DFT results

RPBE ΔSCF on r2SCAN+rVV10 geometries predicts that a surface Ni atom (bonded to 4 Si, and to S of the adsorbate; 0.2 Å above the adsorbate-free surface's top heavy atom) beside intact adsorbed SO2 on clean NiSi(010) (Pnma setting, b the shortest axis) (at a coverage of 0.89/nm²) (remark: its lab check passed, but had no case like this; the thin slab distorts; the surface is metastable, as it has a lower form) has a XPS chemical shift of Ni 2p3/2 from the substrate component of -0.56 eV. HSE06 ΔSCF on r2SCAN+rVV10 geometries gives a Ni atom (in a molecule with no bond to the surface; bonded to 4 O) of intact adsorbed Ni(acac)2 on α-cristobalite SiO₂(101) surface with 4.9 single silanol groups per nm² (at a coverage of 0.61/nm²) (remark: not checked against measurements; less sure for a transition metal in a compound) a core-level Ni 2p3/2 binding-energy shift (relative to Ni bonded to 4 O in gaseous Ni(acac)2) of 0.80 eV.